Computed values

At the r²SCAN level, magnesium cadmium lead oxide (MgCdPb₂O₄) (I4mm, No. 107) (remark: doubtful: it includes the strain energy of another functional's geometry) shows a ΔH_mix relative to CdPbO₂ (P4mm) and MgPbO₂ (P4mm) of 43.26 meV/atom.